First-principles data

| Formula | Symmetry | Theory | Result |
|---|---|---|---|
| HfAgRbTe3 | No. 63 | GGA-PBE | density 6.36 g/cm^3; decomposition energy ΔEd (compound minus competing phases) 43 meV per atom; cohesion energy 3.56 eV/atom; electronic density of states at the Fermi level N(EF) 0.07 per eV per atom |
| CrCoRaO4 | No. 9 | r²SCAN | max. atomic moment 2.32 Bohr magnetons; saturation magnetisation μ_0M_s 0.10 T; min(E_non-FM) − EFM -104.8 meV per magnetic atom |